SrY2Te4 (space group P2/m, no. 10) was studied in r²SCAN+rVV10, where its compression modulus equals 35 GPa.